Calculated properties

SG4 predicts that a neutral C interstitial in Mo7Ag in P4/mmm (32-atom cell, Mo-rich) (remark: doubtful: it includes the strain energy of another functional's geometry) has an E_f of 0.6 eV.
r2SCAN gives the Pt_{Co}[0] defect (site 3 of 5) in Pt7Co5 in No. 8 (36-atom cell, Pt-rich) an E_f of -0.3 eV.
PBEsol gives the V_{Mo}[0] defect in MoMg3O6 in No. 146 (70-atom cell, from the pure elements) an E_f of 16.8 eV.
optB88-vdW gives the V_{Ga}[0] defect (site 5 of 5) in ordered Ga2.5Al0.5N2As in No. 8 (36-atom cell, from the pure elements) (remark: doubtful: it includes the strain energy of another functional's geometry) an E_f of 3.1 eV.
HSE06 predicts that the Te_{In}[0] defect (site 2 of 2) in ordered In0.6Ga0.4Te in No. 12 (30-atom cell, from the pure elements) (remark: doubtful: it includes the strain energy of another functional's geometry) has an E_f of 1.2 eV.
PBEsol gives the V_{Cs}[0] defect in OsCs2Cl6 in No. 225 (36-atom cell, from the pure elements) an E_f of 4.0 eV.
MACE-MPA-0 (machine-learned potential) gives a neutral Nb-on-Ta antisite in TiTaNbRu3 in P4mm (24-atom cell, from the pure elements) an E_f of 0.3 eV.
PBEsol predicts that the V_{Sb}[0] defect in GaSc4C2Sb in No. 187 (32-atom cell, from the pure elements) has an E_f of 1.6 eV.
OFR2 gives the V_{Mg}[0] defect (site 4 of 4) in Y2Mg3 in No. 123 (40-atom cell, Y-rich) (remark: doubtful: it includes the strain energy of another functional's geometry) an E_f of 1.6 eV.
vdW-DF2 gives the V_{Al}[0] defect (13-fold site) in Al5Co2Ti in No. 139 (32-atom cell, from the pure elements) (remark: doubtful: it includes the strain energy of another functional's geometry) an E_f of 2.1 eV.
PBEsol predicts that a neutral Ga-on-Cu antisite in Pt2CuGa in I4/mmm (32-atom cell, from the pure elements) has an E_f of -0.5 eV.
HSE06 gives the V_{Ag}[0] defect (site 9 of 9) in Ag9BS6 in No. 1 (32-atom cell, from the pure elements) (remark: doubtful: it includes the strain energy of another functional's geometry) an E_f of 0.8 eV.